Calculated properties

Formula & Space group & Case & Theory & Remark & Result \\
\hline
Sc$_2$Se$_3$ & #11 & - & r²SCAN & doubtful & electron effective mass 0.81 m₀ \\
AgScZn$_4$ & #186 & - & HSE & doubtful & alloy formation enthalpy from the P63/mmc parent compounds ScZn$_2$ and AgZn$_2$ -0.577 meV/atom \\
D019 WCo3 & P63/mmc & Pt substituting for Co, 1 in 18 & optB88-vdW & doubtful: it includes the strain energy of another functional's geometry & substitution energy 0.02 eV \\
Cu$_2$Pd$_7$ & #162 & neutral V$_\text{Cu}$ center, 27-atom cell & r²SCAN & - & DOS near E$_F$ (about ±0.4 eV) 1.286 states/eV per atom \\
rutile VO2 & P42/mnm & S substituting for O, 1 in 16 & r²SCAN & - & lattice parameter a 4.817 angstrom; unit-cell parameter c 2.881 angstrom; mean distance between the dopant and its 3 nearest neighbours 2.350 angstrom; change in cell volume per atom 13.06 % \\
MoTa$_3$W$_3$ & #160 & - & MACE-MPA-0 (machine-learned potential) & without LO-TO splitting & highest Γ-point phonon frequency 209 cm^-1 \\
FrAsH & C2/m & (010) surface, 11.5 Å film & HSEsol & - & E$_{vac}$ − E$_{VBM}$ 2.33 eV \\
GdInO$_3$ & #62 & - & LC-ωPBE & - & calculated width of the largest electronic gap close to E$_F$ 9.590 eV; calculated energy gap between occupied and unoccupied states 9.590 eV; largest local spin magnetic moment μ$_{spin}$ 6.902 Bohr magnetons \\